First-principles data

Sr2Zn7Al in P-4m2, neutral Zn vacancy (site 4 of 5), 30-atom cell by hybrid DFT (HSE06) => D(E) averaged from about 0.4 eV below to about 0.4 eV above EF 0.415 states/eV per atom
(110) tetragonal Hg2SSe surface in I-42d, no. 122, 6.4 Å thick film by PET-OMAD-S (machine-learned potential) => γ_surf 0.23 J/m²
MgCdS2 in Pna21 by TPSS => calculated Eg (direct) 2.482 eV
(100) monoclinic BeAs2 surface in P21/c, no. 14, 8.4 Å thick film by mTASK => ionization potential (IP) 5.02 eV